First-principles data

BiRaO$_2$I [Cmcm]
functional: PET-MAD-S 1.6 (machine-learned potential)
bulk modulus K: 34 GPa

AuNi$_2$Ta [Fmmm]
functional: SevenNet-0 (machine-learned potential)
bulk modulus K: 234 GPa

Co6Mg3AlSi2 [Immm]
functional: PBEsol
bulk modulus K: 171 GPa

Mo$_4$Ta$_5$Hf [P4/mmm]
functional: SevenNet-l3i5 (machine-learned potential)
bulk modulus K: 191 GPa

BiBr$_3$ (bismuth(III) bromide) [R$\bar{3}$]
functional: rVV10
bulk modulus K: 13 GPa

monoclinic Br2 Cd1 Cl4 Rb1 Sb1 [C2, #5]
functional: PET-OMat-S (machine-learned potential)
bulk modulus K: 12 GPa

trigonal Nb4RuRhAl6 [P-3m1, trigonal]
functional: r²SCAN
bulk modulus K: 177 GPa

Hg$_2$OS [I$\bar{4}$2d]
functional: r²SCAN
bulk modulus K: 75 GPa

AlPt$_2$MgCa [I$\bar{4}$m2]
functional: PBEsol
bulk modulus K: 97 GPa

Pd6CdGa [P-6m2]
functional: PET-MAD-S 1.6 (machine-learned potential)
bulk modulus K: 147 GPa

Al$_5$ZnSc$_6$ [Cmmm]
functional: PBEsol
bulk modulus K: 82 GPa

Ni$_2$Y$_2$Te [P$\bar{6}$m2]
functional: PBEsol
bulk modulus K: 86 GPa

NiCu$_2$Co$_2$ [C2/m]
functional: PBEsol
bulk modulus K: 204 GPa

PbSnCu$_8$Pt$_6$ [P$\bar{1}$]
functional: SevenNet-l3i5 (machine-learned potential)
bulk modulus K: 143 GPa

YAgCu [I4mm]
functional: PBEsol
bulk modulus K: 90 GPa

Mo$_3$TaC$_4$ [Pm$\bar{3}$m]
functional: PET-MAD-S 1.6 (machine-learned potential)
bulk modulus K: 298 GPa

SnCuNb [Pnma]
functional: PBEsol
bulk modulus K: 150 GPa

Pt$_5$Cr$_3$ [Cmmm]
functional: r²SCAN
bulk modulus K: 209 GPa

Ti$_5$Hf$_4$Ni$_9$ [P31m]
functional: MACE-MPA-0 (machine-learned potential)
bulk modulus K: 133 GPa

Ga$_3$RhCa [I4mm]
functional: PET-OMat-S (machine-learned potential)
bulk modulus K: 67 GPa

PdPtFe$_3$Mn [Pmm2]
functional: PET-OMat-S (machine-learned potential)
remark: doubtful: the cell is unstable against strain in DFT
bulk modulus K: 254 GPa

Au2InAlTe4 [I-42m]
functional: r²SCAN
bulk modulus K: 52 GPa

PdCa$_6$Sb$_2$ [P$\bar{6}$2m]
functional: PBEsol
bulk modulus K: 40 GPa

Hf3Rh2PdAl3 [P-62m]
functional: PET-OMat-S (machine-learned potential)
bulk modulus K: 141 GPa